Simulation summary

[HSE06 with r²SCAN's spin-orbit shift] bilayer with WSeS on top of WS2: theoretical lower sheet's gap = 2.044 eV, theoretical upper sheet's gap = 1.904 eV
[r²SCAN+rVV10] MgB7(001)/CaNb2O4(010): work of separation = 1.70 J/m², shortest distance across = 1.97 Å, interface dipole = 1.94 eV
[HSE06] substitutional P on the Si site at the C49-TiSi2(021)/Si(110) interface, 2D concentration of 1.19×10¹⁴ atoms per cm² (remark: the contact is strongly strained; an idealized interface; the same calculation in r2SCAN failed its lab check): energy relative to the main interface site (in place of Si, in the interior of Si) = 1.16 eV, energy relative to the main interface site (in place of Si, in the third atomic layer of Si) = 0.68 eV, energy relative to the main interface site (in place of Si, in the fourth atomic layer of C49-TiSi2) = 0.00 eV, energy relative to the main interface site (in place of Si, in the interior of C49-TiSi2) = 0.57 eV
[r²SCAN] MoRh3 on 3C-SiC(001): interface energy = 1.36 J/m²
[r²SCAN+rVV10] P-3m1 TiTe2(0001) on Ia-3 Sc2O3(110): shortest distance across = 3.03 Å, interface dipole = 0.24 eV
[r²SCAN+rVV10] R-3m NaHF2(01-12) on Ia-3 Lu2O3(100): work of separation = 1.35 J/m², shortest distance across = 0.96 Å, interface dipole = -0.27 eV
[HSE06 with spin–orbit coupling] Al0.8125Ga0.1875As–AlAs0.8125P0.1875 heterointerface, pseudomorphic on GaAs(110): electron barrier from the first layer into the second = -0.167 eV, hole barrier from the first layer into the second = 0.192 eV, theoretical first layer's gap = 1.961 eV, theoretical second layer's gap = 1.986 eV
[r²SCAN] MoSr on amorphous ZrO2 (remark: a learned potential made the glass): work function of the parted electrode = 2.811 eV, unrelaxed work of separation = 2.805 J/m²
[r²SCAN] GaN channel with an a-Si0.8Sc0.2O1.9 dielectric (remark: a learned potential made the glass): insulator density = 2.397 g/cm³, insulator's optical permittivity = 2.375
[r²SCAN+rVV10 with HSE06 band edges] ZrRh3(100)/Sr2Si(001) stack (remark: this method failed a lab check: a barrier's change between two metals on one substrate): electron barrier = 0.38 eV, hole barrier = 0.41 eV
[r²SCAN+rVV10] MgCu2(110)/InGaAs2(100) [zincblende (110)] (remark: this method failed a lab check: work of separation): work of separation = 1.71 J/m²
[r²SCAN] ScPd3/AlN(0001) contact: interface energy = 1.63 J/m²
[r²SCAN+rVV10] ScPd3(110)/Sc2Se3(001) (remark: this method failed a lab check: work of separation): work of separation = 2.01 J/m²
[r²SCAN] WSi2/Si(110) contact, with O segregation: interface energy = 0.34 J/m²
[r²SCAN+rVV10] Pm-3m ThRh3(100) on P-4m2 InGaSb2(001) [zincblende (100)] (remark: this method failed a lab check: work of separation): work of separation = 3.13 J/m²
[r²SCAN] NiSi2/Si(111) contact, with Ir segregation: interface energy = -0.26 J/m²
[r²SCAN+rVV10] SiC2N4(111)/Ca5P3O12F(0001): work of separation = 0.86 J/m², shortest distance across = 1.64 Å, interface dipole = 0.85 eV
[r²SCAN+rVV10 with HSE06 band edges] film of SrCO3(001) on LaCuO2(01-12): valence offset (film less substrate) = -1.87 eV, conduction offset (film less substrate) = 0.72 eV
[r²SCAN with hybrid band edges] 3C-SiC channel with an a-AlO0.33N0.78 dielectric (remark: a learned potential made the glass; this method failed its lab check): electron barrier = 1.526 eV, hole barrier = 0.616 eV
[r²SCAN+rVV10] Im-3m W(110) on I4mm Pb2ZrTiO6(110) [perovskite (100)] (remark: this method failed a lab check: work of separation): work of separation = 2.19 J/m²
[r²SCAN+rVV10] Pd(001)/InTaO4(010) (wolframite structure): spacing = 1.97 Å
[r²SCAN] Pt3Pb on GaN(10-10): interface energy = 0.88 J/m²
[r²SCAN+rVV10] TiN(001)/YSi(010) (CrB structure): work of separation = 1.42 J/m², work of adhesion (at most twice the metal's surface energy) = 1.42 J/m², contact angle = 102 degrees, spacing = 2.59 Å
[r²SCAN+rVV10 with dielectric-dependent hybrid r²SCAN band edges] film of CuBr(110) on GaAs(110) (remark: not checked against measurements): valence offset (film less substrate) = -0.78 eV, conduction offset (film less substrate) = 0.55 eV; vs observed: the interface of GaAs with CuBr: valence band offset = 0.85 eV (GaAs's edge is the higher, photoemission), conduction band offset = 0.74 eV (in size, photoemission)